Simulation summary

formula	symmetry	case	theory	remark	result
tetragonal Ta₉VMo₆	P4mm, #99	intermediate pair	MS-PBEl	-	density of states within about 0.4 eV of the Fermi level 0.902 states/eV per atom
trigonal TiHfTaSe₆	P3m1, #156	neutral Se vacancy (site 3 of 6), periodic cell with 36 atoms	rVV10	-	density of states within about 0.4 eV of the Fermi level 0.541 states/eV per atom
orthorhombic Sr₄Pd₈InGa₃	Fmm2, #42	-	PBEsol	-	density of states within about 0.4 eV of the Fermi level 0.364 states/eV per atom; energy of mixing from SrPd2In and SrPd2Ga in the Pmmn structure 2.794 meV/atom
orthorhombic Cu₂Au₆In	Immm, #71	-	HISS	-	density of states within about 0.4 eV of the Fermi level 0.236 states/eV per atom
trigonal Ta₂Mo₂CN	P3̄m1, #164	-	vdW-DF3-opt1	-	density of states within about 0.4 eV of the Fermi level 0.558 states/eV per atom
Ta2Se3Te	P-6m2	Cl substituting for Se (site 3 of 3), 1 in 18	r2SCAN+D3(BJ)	-	density of states within about 0.4 eV of the Fermi level 0.685 states/eV per atom
tetragonal ScCo₂In	P4/mmm, #123	neutral Sc-on-In antisite, periodic cell with 32 atoms	HSE06	-	density of states within about 0.4 eV of the Fermi level 0.241 states/eV per atom
Mg5Au6Ga	C2/m	neutral Ga-on-Mg antisite (next to 8 Au), 24-atom cell	r2SCAN+rVV10	doubtful	density of states within about 0.4 eV of the Fermi level 0.313 states/eV per atom